First-principles data

Q: What does DFT (PBEsol) give for monoclinic Y2ScPt6Pd3 [C2/m, No. 12] (-1.5% (010) biaxial strain)?
A: The lowest optical phonon at the zone centre (negative if imaginary) is 83.48 cm⁻¹.

Task: estimate the DFT-LDA result for trigonal RbCu3Se2 [P-3m1, No. 164] (remark: doubtful: it relaxed to a cell whose proportions differ from the given one's by over 8%).
Answer: lowest optical phonon at the zone centre (negative if imaginary) 68.18 cm⁻¹